r2SCAN+D3(BJ) gives the (100) facet of VMoRu (P4/nmm, No. 129) (7.5 Å thick film) a surface formation energy of 3.59 J/m².